Calculated properties

(10-10)-oriented Ti<sub>2</sub>TaC<sub>2</sub>N surface in P-3m1, 10.6 Å thick
functional: N12
workfunction: 3.73 eV

titanium dioxide in I4/m, N dopant on an O site (N<sub>O</sub>) (2-fold site), substitution level 1/24
functional: HSE06 hybrid DFT
computed max. energy gap near E<sub>F</sub>: 2.124 eV
computed energy separation between the highest filled and lowest empty states: 2.124 eV
total magnetization of the cell: 1 μ_B
largest atomic spin magnetic moment: 0.575 μ_B
experiment: undoped TiO2 (anatase, I41/amd): band gap 3.2 eV

SrPd3P in C2/m, neutral Pd-on-Sr antisite, 30-atom cell, from the pure elements
functional: HSE06 hybrid DFT
remark: doubtful: it includes the strain energy of another functional's geometry
formation energy: 3.53 eV

Ga3AlSb4 in C2221
functional: HSE03
computed max. energy gap near E<sub>F</sub>: 0.883 eV
computed energy separation between the highest filled and lowest empty states: 0.883 eV

SnGe3 in Cmcm, neutral Sn vacancy, 32-atom cell, Ge-rich
functional: PET-OMat-S (machine-learned potential)
formation energy: 2.41 eV

HfPd in Cmcm, Ag dopant on a Pd site (Ag<sub>Pd</sub>), substitution level 1/12
functional: DFT (PBEsol)
electronic DOS in a window of about ±0.4 eV centered on the Fermi energy: 0.763 states/eV per atom

Ti<sub>2</sub>CoNi<sub>2</sub>Si<sub>4</sub> in P-3m1, neutral Si-on-Ni antisite defect (Si<sub>Ni</sub>), supercell of 36 atoms
functional: r2SCAN meta-GGA
electronic DOS in a window of about ±0.4 eV centered on the Fermi energy: 0.308 states/eV per atom

(100)-oriented V<sub>5</sub>GaAl<sub>2</sub> surface in I4/mmm, 7.3 Å thick
functional: DFT-LDA
workfunction: 4.67 eV

SrPd<sub>2</sub>InSn in P4/nmm
functional: r2SCAN meta-GGA
remark: without LO-TO splitting
highest Γ-point phonon frequency: 183 cm-1

(010)-oriented Ba<sub>2</sub>CaAg<sub>2</sub>S<sub>4</sub> surface in C2/m, 4.0 Å thick
functional: HSE12
IP: 4.64 eV

Ba2ZnNAs in P21/m, In substituting for Zn, 1 in 8
functional: r2SCAN meta-GGA
substitution energy: 0.91 eV

Cd<sub>4</sub>HgS<sub>3</sub>Te<sub>2</sub> in Cm
functional: HISS
remark: doubtful
hole conductivity effective mass (directional harmonic mean): 0.303 m_e

MgCd3Se3Te in P3m1, (11-20) surface, 10.9 Å film
functional: HSE06 hybrid DFT
EA: 3.82 eV

Sr<sub>2</sub>FeTaO<sub>6</sub> in Fm-3m, F dopant on an O site (F<sub>O</sub>), substitution level 1/24
functional: r2SCAN meta-GGA
remark: not the ground state; doubtful: the run may have ended in a false, metastable or unconverged electronic or spin state
largest atomic spin magnetic moment: 3.988 μ_B

LaRhPdGa<sub>2</sub> in I-4m2, Si dopant on a Ga site (Si<sub>Ga</sub>), substitution level 1/10
functional: r2SCAN meta-GGA
cell parameter a: 4.234 Å
unit cell dimension c: 10.59 Å
mean distance between the dopant and its 5 nearest neighbours: 2.453 Å
volumetric strain based on volume per atom: -0.655 %

Ta4Al2CN in P-3m1
functional: DFT (PBEsol)
volume per atom: 13.8 A^3/atom

VSn<sub>2</sub>S<sub>4</sub>Se<sub>2</sub> in C2/m, isolated sheet, layer number N = 1
functional: rev-vdW-DF2
E<sub>f</sub>: -0.45 eV per atom

Li4AlGa3Se8 in I-4m2
functional: HSE06 hybrid DFT
E<sub>f</sub>: -1.07 eV per atom

Ni9Si2Sb in P4/mmm, neutral Sb-on-Ni antisite (site 4 of 4), 48-atom cell
functional: r²SCAN+rVV10
electronic DOS in a window of about ±0.4 eV centered on the Fermi energy: 0.615 states/eV per atom

YScRhPt in P4mm, (110) surface, 4.7 Å film
functional: HSE12s
computed band gap: 0.00 eV

(10-10)-oriented Cs<sub>2</sub>PbF<sub>6</sub> surface in P-3m1, 11.1 Å thick
functional: mBEEF
EA: 3.38 eV

Sc<sub>6</sub>RuTe<sub>2</sub> in P-62m
functional: r2SCAN meta-GGA
E<sub>f</sub>: -0.81 eV per atom

W<sub>2</sub>S<sub>3</sub>Te, isolated sheet
functional: HSE06 hybrid DFT
computed max. energy gap near E<sub>F</sub>: 2.111 eV
computed energy separation between the highest filled and lowest empty states: 2.111 eV

RbMnSe2 in I-4m2, (100) surface, 3.9 Å film
functional: vdW-DF-cx
magnetization M: 1.00 Bohr magnetons per atom